{"compound": "body-centered cubic Nb (110)/rhombohedral ZnPtF₆ (011̄2)", "method": "r2SCAN+rVV10", "minimum interfacial distance [Å]": 2.11, "dipole potential step across the interface [eV]": -2.14}
{"compound": "TaN (101̄0) (P6̄m2)/palmierite-type Ba₃P₂O₈ (0001), fit 2", "method": "r2SCAN+rVV10", "minimum interfacial distance [Å]": 3.18, "dipole potential step across the interface [eV]": 1.07}
{"compound": "P6/mmm YSi2(10-10) on Pa-3 RuS2(100)", "method": "r2SCAN+rVV10", "minimum interfacial distance [Å]": 2.17, "dipole potential step across the interface [eV]": 0.185}
{"compound": "cubic TaIr₃ (110)/tetragonal SnO₂ (110)", "method": "r2SCAN+rVV10", "minimum interfacial distance [Å]": 1.95, "dipole potential step across the interface [eV]": -2.05}
{"compound": "L12 ScRh₃ (100)/rhombohedral NaYS₂ (101̄4)", "method": "r2SCAN+rVV10", "minimum interfacial distance [Å]": 2.39, "dipole potential step across the interface [eV]": 1.92}
{"compound": "Cmcm La3TaO7(110) on Fd-3m Si(111), fit 2", "method": "r2SCAN+rVV10", "minimum interfacial distance [Å]": 1.65}
{"compound": "face-centered cubic Ag (100)/cubic CsAu (110), fit 2", "method": "r2SCAN+rVV10", "minimum interfacial distance [Å]": 2.83, "dipole potential step across the interface [eV]": 2.01}
{"compound": "P63/mmc Co(0001) on R3m GeTe(11-20)", "method": "r2SCAN+rVV10", "minimum interfacial distance [Å]": 2.27, "dipole potential step across the interface [eV]": 0.614}
{"compound": "hexagonal Nb₃Se₄ (101̄0)/cubic AlAs (110)", "method": "r2SCAN+rVV10", "minimum interfacial distance [Å]": 2.60, "dipole potential step across the interface [eV]": -1.26}
{"compound": "cubic Ir (110)/trigonal SrMg₂Sb₂ (101̄1), fit 2", "method": "r2SCAN+rVV10", "minimum interfacial distance [Å]": 2.56, "dipole potential step across the interface [eV]": 1.74}
{"compound": "L12 ScRh₃ (100)/cubic SrTe (100)", "method": "r2SCAN+rVV10", "minimum interfacial distance [Å]": 2.67, "dipole potential step across the interface [eV]": 1.86}
{"compound": "α-Al (100)/orthorhombic ZnSb (100)", "method": "r2SCAN+rVV10", "minimum interfacial distance [Å]": 2.64, "dipole potential step across the interface [eV]": -0.590}
{"compound": "face-centered cubic Au (111)/tetragonal Ag₂BaGeS₄ (110), fit 3", "method": "r2SCAN+rVV10", "minimum interfacial distance [Å]": 2.50, "dipole potential step across the interface [eV]": 0.827}
{"compound": "Pm-3m TiRe(110) on I-42d AgInSe2(110)", "method": "r2SCAN+rVV10", "minimum interfacial distance [Å]": 2.46, "dipole potential step across the interface [eV]": 0.324}
{"compound": "cubic YPt₃ (110)/chalcopyrite-type CuPN₂ (110), fit 2", "method": "r2SCAN+rVV10", "minimum interfacial distance [Å]": 2.04, "dipole potential step across the interface [eV]": -0.511}
{"compound": "face-centered cubic Rh (111)/orthorhombic BaCO₃ (100)", "method": "r2SCAN+rVV10", "minimum interfacial distance [Å]": 2.27, "dipole potential step across the interface [eV]": 1.45}